Compound & Symmetry & Case & Functional & Remark & E$_{vac}$ − E$_{F}$ [eV] \\
\hline
BaLaAu$_{2}$Sn$_{2}$ & P$\bar{3}$m1, #164 & (11$\bar{2}$0) slab, thickness t = 7.2 Å & HSE06 hybrid DFT & - & 3.67 \\
ScMnSi & - & (100) film, about 8 Å thick (on the ordered crystal's own axes) & HSE06 hybrid DFT & doubtful & 3.68 \\
V$_{5}$Ge & Cmmm, #65 & (010) slab, thickness t = 6.1 Å & r2SCAN meta-GGA & - & 5.04 \\
Ba$_{3}$LaAg$_{4}$ & P4/mmm, #123 & (110) slab, thickness t = 11.1 Å & HISS & - & 2.41 \\
Au5Zn2 & C2/c & (001) surface, 11.0 Å film & HSE12 & - & 4.68 \\
InAuCuBi & P3m1 & (11-20) surface, 4.3 Å film & MS-PBEl & - & 4.36 \\
ScCuIn & P6$_{3}$/mmc, #194 & (11$\bar{2}$0) slab, thickness t = 6.7 Å & r2SCAN meta-GGA & - & 4.30 \\
TiZrTaSe$_{6}$ & R3, #146 & sheet, 1L & rVV10 & - & 5.18 \\